1. Cd1 Mg2 Se6 Zn3 (space group P3m1, trigonal), neutral zinc vacancy defect (Vac_Zn) (site 1 of 3), 36-atom supercell, referenced to the pure elements: DFT-PBE (remark: doubtful: it includes the strain energy of another functional's geometry) E_form 3.22 eV
2. cubic aluminium nitride (space group F-43m, cubic), neutral nitrogen self-interstitial (N_i), in the aluminum-rich limit, using a cell of 32 atoms: PET-OMat-S (machine-learned potential) (remark: doubtful) E_form 7.56 eV